Simulation summary

With HSE06@PBE, we obtain for SrMgHfZrO6 (Pmm2, orthorhombic) a calculated smallest direct gap of 4.856 eV.
With DFT-PBEsol, we obtain for RuIrSi4 (R-3m, rhombohedral) (cell parameters taken from RuCoSi4) a density of states within about 0.2 eV of the Fermi level of 0.396 states/eV per atom.
Calculations on A15 Mo3Si (Pm-3n) with DFT (r2SCAN) (remark: doubtful) yield a density of states within about 0.2 eV of the Fermi level of 0.470 states/eV per atom.
Calculations on Ge3In2O6 (I4/mmm) with DFT-PBEsol yield a formation energy of -0.92 eV/atom.
Calculations on In3Sb3SeTe8 (Cm, monoclinic) ((001) in-plane biaxial strain of +0.8%) with PBE+D3(BJ) yield a longest distance from Se to its first shell of neighbours of 2.765 Å and a strain normal to the (001) plane of -1.080 %.
With SCAN, we obtain for InGa5N6 (Cm) a calculated smallest direct gap of 1.470 eV.
With DFT-PBE, we obtain for CsBa2AsBr2 (P-6m2, hexagonal) ((0001) in-plane biaxial strain of -1.5%) a volume of 41.2 Å³/atom.
Calculations on ZnSnN2 (Pm, monoclinic) with DFT-PBE yield a density of 6.257 g/cm³, a mean distance to the nearest neighbour of 2.046 Å, a lattice constant a of 5.552 Å, a lattice constant b of 6.855 Å, a lattice constant c of 5.915 Å and a β of the conventional cell of 90.04 °.